orthorhombic SnSeO4 [Pnma, orthorhombic], In replacing Sn, on 1 of 4 sublattice sites | BLYP | theoretical widest gap in the density of states around E_F: 0.936 eV | theoretical ε(lowest unoccupied) − ε(highest occupied): 0.049 eV